hexagonal Al2SeS (#187), -1.5% biaxial strain in the (0001) plane by PBE+D3(BJ) → lowest optical phonon at the zone centre (negative if imaginary) 23.50 cm⁻¹, mean electronic relative permittivity 6.496, long-wavelength refractive index (mean over directions) 2.549, birefringence (extraordinary less ordinary index) -0.351
trigonal Zn2AsBr (#156) by PET-MAD-S 1.6 (machine-learned potential) → lowest optical phonon at the zone centre (negative if imaginary) 49.51 cm⁻¹
trigonal SnSi3C2Ge2 (#156) by GFN1-xTB (tight binding) → lowest optical phonon at the zone centre (negative if imaginary) 31.53 cm⁻¹
rhombohedral Mg3Zn4O7 (#160), R3m order with 29% unlike pairs by MACE-MPA-0 (machine-learned potential) → lowest optical phonon at the zone centre (negative if imaginary) 48.38 cm⁻¹
hexagonal-diamond Ge (#194), -1.5% uniaxial strain along [11-20] by PET-OMAD-S (machine-learned potential) → lowest optical phonon at the zone centre (negative if imaginary) 57.19 cm⁻¹
2H-AlP by WC → lowest optical phonon at the zone centre (negative if imaginary) 99.18 cm⁻¹
cubic MgZnSc4O8 (#216) by SevenNet-0 (machine-learned potential) → lowest optical phonon at the zone centre (negative if imaginary) 118.2 cm⁻¹
W3TeO12 (Pmmm) by MACE-MPA-0 (machine-learned potential) → lowest optical phonon at the zone centre (negative if imaginary) -61.47 cm⁻¹
rock-salt SrS (#225), +1% uniaxial strain along [001] by PBEsol+D3(BJ) → lowest optical phonon at the zone centre (negative if imaginary) 184.0 cm⁻¹
In4Te2SeS (P3m1) by r2SCAN+D3(BJ) → lowest optical phonon at the zone centre (negative if imaginary) 16.90 cm⁻¹
orthorhombic Sn5S3Se2 (#44) by MACE-MPA-0 (machine-learned potential) → lowest optical phonon at the zone centre (negative if imaginary) -33.46 cm⁻¹
In2LiGe (F-43m) by PET-OMAD-S (machine-learned potential) → lowest optical phonon at the zone centre (negative if imaginary) 60.32 cm⁻¹
ScB7N8 (Cm) by PET-OMAD-S+D3(BJ) (machine-learned potential) → lowest optical phonon at the zone centre (negative if imaginary) 106.4 cm⁻¹
L12 Pd3Fe by EAM (force field) → lowest optical phonon at the zone centre (negative if imaginary) 134.7 cm⁻¹
monoclinic ZrMo2SnS8 (#3) by GFN1-xTB (tight binding) (remark: doubtful: it relaxed to a cell whose proportions differ from the given one's by over 8%) → lowest optical phonon at the zone centre (negative if imaginary) -212.0 cm⁻¹
rutile ZnF2 by PBE → lowest optical phonon at the zone centre (negative if imaginary) 64.47 cm⁻¹
CaSnO2S (P4/mmm) by MACE-MPA-0 (machine-learned potential) → lowest optical phonon at the zone centre (negative if imaginary) -270.5 cm⁻¹
tetragonal MoAl2 (#123), +0.75% biaxial strain in the (001) plane by EAM (force field) → lowest optical phonon at the zone centre (negative if imaginary) -52.19 cm⁻¹
trigonal CuScNF (#156) by BLYP → lowest optical phonon at the zone centre (negative if imaginary) -104.8 cm⁻¹
rhombohedral InGaS2 (#160), +2% biaxial strain in the (0001) plane, other dimensions held by PBE+D3(BJ) → lowest optical phonon at the zone centre (negative if imaginary) 55.41 cm⁻¹
zinc-blende CdTe (#216), -0.75% biaxial strain in the (001) plane by PBEsol+D3 → lowest optical phonon at the zone centre (negative if imaginary) 150.2 cm⁻¹
GaAlP2 (R3m), on the lattice of GaAlAs2 by PET-MAD-S 1.6+D3(BJ) (machine-learned potential) → lowest optical phonon at the zone centre (negative if imaginary) 101.0 cm⁻¹
tetragonal CSi3 (#115) by PET-OMAD-S (machine-learned potential) → lowest optical phonon at the zone centre (negative if imaginary) 211.1 cm⁻¹
trigonal Cd2Zn6S7Se (#156) by Stillinger-Weber (force field) → lowest optical phonon at the zone centre (negative if imaginary) 31.35 cm⁻¹
zinc-blende FeN (F-43m), -2.4% biaxial strain in the (001) plane by PET-MAD-S 1.6 (machine-learned potential) → lowest optical phonon at the zone centre (negative if imaginary) 675.1 cm⁻¹
rhombohedral Cd3Ga2O6 (#160) by PBEsol → lowest optical phonon at the zone centre (negative if imaginary) 24.55 cm⁻¹
tetragonal Ca2ZrTiO6 (#123) by rigid-ion Morse (force field) → lowest optical phonon at the zone centre (negative if imaginary) -36.35 cm⁻¹
tetragonal RuNiSi2 (#123), at 3 GPa by PBE → lowest optical phonon at the zone centre (negative if imaginary) 132.0 cm⁻¹
GeBiSbTe4, 2D sheet by LDA → lowest optical phonon at the zone centre (negative if imaginary) 32.58 cm⁻¹
MgScSe2I (I-4m2) by PET-MAD-S 1.6 (machine-learned potential) → lowest optical phonon at the zone centre (negative if imaginary) 36.69 cm⁻¹
Mg3CdZn2S6 (P3m1) by PET-OMat-S (machine-learned potential) → lowest optical phonon at the zone centre (negative if imaginary) 32.90 cm⁻¹
tetragonal AgLu2Ge2 (#127) by PET-OMat-S (machine-learned potential) → lowest optical phonon at the zone centre (negative if imaginary) 32.53 cm⁻¹